{"compound": "pristine Ru(0001)", "system": "F atom (bonded to 3 Ru of the surface) of the adsorbed product of the step WF6 → WF5* + F*, coverage 0.99 per nm²", "method": "r2SCAN on r2SCAN+rVV10 geometries", "remark": "the product may have lower forms", "Bader charge of F (ground state) [e]": -0.65, "Bader charge of F (with the core hole, counting its charge) [e]": -0.04, "adsorbate's gain of Bader electrons with the core hole (which overstates the charge transfer)": 0.45}